{"compound": "TiWO5", "space_group": "Pm, monoclinic", "method": "DFT (PBEsol)", "shortest distance from W to its first shell of neighbours [Å]": 1.776, "longest distance from W to its first shell of neighbours [Å]": 2.120}
{"compound": "WMoS2Se2", "space_group": "Pm, monoclinic", "method": "PBE+D3(BJ)", "shortest distance from W to its first shell of neighbours [Å]": 2.402, "longest distance from W to its first shell of neighbours [Å]": 2.530}
{"compound": "W4Mo3", "space_group": "C2/m, monoclinic", "method": "DFT (PBEsol)", "shortest distance from W to its first shell of neighbours [Å]": 2.721, "longest distance from W to its first shell of neighbours [Å]": 2.729}
{"compound": "WMoO6", "space_group": "P4mm, tetragonal", "system": "P = 3 GPa", "method": "DFT (PBE)", "remark": "doubtful", "shortest distance from W to its first shell of neighbours [Å]": 1.767}
{"compound": "WMo2", "space_group": "C2/m", "method": "DFT (PBEsol)", "shortest distance from W to its first shell of neighbours [Å]": 2.714, "longest distance from W to its first shell of neighbours [Å]": 2.722}
{"compound": "WMo3Se4Te4", "space_group": "Pm, monoclinic", "method": "rev-vdW-DF2", "shortest distance from W to its first shell of neighbours [Å]": 2.546, "longest distance from W to its first shell of neighbours [Å]": 2.730}
{"compound": "wolframite-type magnesium tungstate", "method": "DFT (PBEsol)", "shortest distance from W to its first shell of neighbours [Å]": 1.804, "longest distance from W to its first shell of neighbours [Å]": 2.122}
{"compound": "TaNbW2C4", "space_group": "P2/m", "method": "r2SCAN meta-GGA", "shortest distance from W to its first shell of neighbours [Å]": 2.189, "longest distance from W to its first shell of neighbours [Å]": 2.201}
{"compound": "W3MoO12", "space_group": "P4, tetragonal", "system": "-3% (001) biaxial strain, out-of-plane dimension fixed", "method": "DFT (PBE)", "remark": "doubtful", "shortest distance from W to its first shell of neighbours [Å]": 1.735}
{"compound": "WMo3N4", "space_group": "P2/m", "method": "DFT (PBE)", "shortest distance from W to its first shell of neighbours [Å]": 2.170, "longest distance from W to its first shell of neighbours [Å]": 2.172}
{"compound": "sanmartinite (zinc tungstate)", "method": "DFT (PBE)", "shortest distance from W to its first shell of neighbours [Å]": 1.813, "longest distance from W to its first shell of neighbours [Å]": 2.152}